Computed values

formula  symmetry  system  theory  remark  highest-frequency Γ mode without LO–TO splitting [cm^-1]
CdCs₂S₂  Ibam  -  MACE-MPA-0 (machine-learned potential)  without LO-TO splitting  247
Nb6PtSn  Pm-3  -  PET-MAD-S 1.6 (machine-learned potential)  without LO-TO splitting  239
ditungsten nitride  R-3m  under 8 GPa  r²SCAN  without LO-TO splitting  657
Rh₂RuCuHf₈  I4/mmm  -  r²SCAN  without LO-TO splitting  178